First-principles data

AM05 predicts that the Mg-Hf-Zr-Ni compound Mg3Hf2ZrNi3 (space group Amm2, #38) (remark: doubtful: it includes the strain energy of another functional's geometry) has a ΔH_f of -0.14 eV/atom. SG4 gives VWAsP (space group Pmn21) (remark: doubtful: it includes the strain energy of another functional's geometry) a ΔH_f of -0.53 eV/atom. r2SCAN+SOC predicts that the Rh-Ag-Zn compound Rh2AgZn3 (space group P4/mmm, #123) has a ΔH_f of -0.35 eV/atom. HSE06 predicts that HgSb2S2Cl2 (space group C2/m, #12) (remark: doubtful: it relaxed to a cell whose proportions differ from the given one's by over 8%) has a ΔH_f of -0.43 eV/atom. r²SCAN gives LuYCl2F4 (space group I4/mmm, #139) a ΔH_f of -3.77 eV/atom. PBEsol predicts that palmierite-type V2Ba3O8 has a ΔH_f of -2.89 eV/atom. WC predicts that PdRh2Se4 (space group Fd-3m) has a ΔH_f of -0.40 eV/atom. optB88-vdW predicts that Zr2HfS2Se4 (space group Cm, #8) (remark: doubtful: it includes the strain energy of another functional's geometry) has a ΔH_f of -1.56 eV/atom.